alpha-gallium(III) oxide (R-3c, #167), phosphorus-for-gallium substitution (P_Ga), neutral defect, directionally averaged
functional: HSE06 (partly with r2SCAN force constants) + T-matrix and Boltzmann transport
remark: the same calculation in r2SCAN missed its lab check
critical defect density nc for a 10% loss of lattice thermal conductivity (LTC) at 300 K: 7.1e+19 per cm³

the reaction Me-amd* + N2H4* → HMe-amd* + NH2NH* on Ru(10-11), HMe-amd: N,N'-dimethylacetamidine, Me-amd: N,N'-dimethylacetamidinate
functional: optB88-vdW//rev-vdW-DF2
remark: not checked against measurements
energy of reaction with all species adsorbed separately: -0.38 eV

beta-LiPb (Pm-3m), r2SCAN structure
functional: r2SCAN + SOC
remark: the lattice has imaginary phonons at 295 K in one or more functionals
ρ₀ × λ, isotropic constant electron mean free path: 10.4 ×10⁻¹⁶ Ω m²

gas-phase reaction [CaMe2]2 → 2 CaMe2
functional: ωB97M-V//PBE0-D3(BJ)
remark: not checked against measurements
ΔH_diss(298 K): 207.4 kJ mol⁻¹
G(products) − G(reactants) at 298 K and 1 bar: 155 kJ mol⁻¹
G(products) − G(reactants) at 500 K and 1 bar: 119 kJ mol⁻¹
G(products) − G(reactants) at 700 K and 1 bar: 84 kJ mol⁻¹